Task: estimate the GGA-PBEsol result for rhombohedral Nb₃Mo₃PbSi (R3).
Answer: density of states within about 0.4 eV of the Fermi level 0.483 states/eV per atom

Task: estimate the optB86b-vdW result for Mg2Pd5PtB (I4mm).
Answer: density of states within about 0.4 eV of the Fermi level 0.516 states/eV per atom

Task: estimate the r²SCAN+D3(BJ) result for a substitutional Al impurity at the Ga site in rhombohedral Mg₂Pt₃Ga₂ (R3̄m) (1 in 14).
Answer: density of states within about 0.4 eV of the Fermi level 0.221 states/eV per atom

Q: What does r²SCAN give for rhombohedral V₇Zn (R3̄m)?
A: The density of states within about 0.4 eV of the Fermi level is 1.133 states/eV per atom.

Task: estimate the r²SCAN-L result for monoclinic Zr₂Ta₂WC₅ (C2/m).
Answer: density of states within about 0.4 eV of the Fermi level 0.333 states/eV per atom

Q: What does GGA-PBEsol give for hexagonal LaPdNi₃B (P6/mmm)?
A: The density of states within about 0.4 eV of the Fermi level is 0.452 states/eV per atom.

Task: estimate the r²SCAN+D3(BJ)+SOC result for Pt5Se8Te2 (P3m1).
Answer: density of states within about 0.4 eV of the Fermi level 0.296 states/eV per atom

Task: estimate the GGA-PBEsol result for tetragonal Ag₄Zn₃ (I4/mmm) (remark: doubtful).
Answer: density of states within about 0.4 eV of the Fermi level 0.279 states/eV per atom

Q: What does r²SCAN+rVV10 give for YB6 (Pm-3m)?
A: The density of states within about 0.4 eV of the Fermi level is 0.120 states/eV per atom.

Q: What does r²SCAN give for tetragonal TiTaC₂ (P4/mmm) (remark: doubtful)?
A: The density of states within about 0.4 eV of the Fermi level is 0.249 states/eV per atom.

Task: estimate the r²SCAN+SOC result for neutral Zn on the Pd site (site 2 of 4) in tetragonal Ta₂Pd₉Zn (P4/mmm) (24-atom cell).
Answer: density of states within about 0.4 eV of the Fermi level 0.507 states/eV per atom

Q: What does GGA-PBEsol give for neutral Au on the Rh site in tetragonal YRhAu₂ (I4/mmm) (36-atom cell)?
A: The density of states within about 0.4 eV of the Fermi level is 0.293 states/eV per atom.